{"formula": "rhombohedral B2NP", "sg": "R3m", "case": "(11-20) facet, slab thickness = 8.7 Å", "xc": "HSEsol", "calculated minimum direct band gap [eV]": 1.864}
{"formula": "YBiI6", "sg": "R3", "case": "sheet, 1 layer", "xc": "HSE06@PBE", "calculated minimum direct band gap [eV]": 3.970}
{"formula": "Sb2S3", "sg": "C2/m", "case": "sheet, 1 layer", "observed": "bulk Sb2S3 (Pnma): smallest direct gap = 1.72 eV (single crystal, direct, optical absorption)", "xc": "HSE06@PBE", "calculated minimum direct band gap [eV]": 1.966}
{"formula": "rutile MgF2", "sg": "P42/mnm", "observed": "optical gap = 11.8 eV (single crystal)", "xc": "HSE06+D3(BJ)", "calculated minimum direct band gap [eV]": 9.332}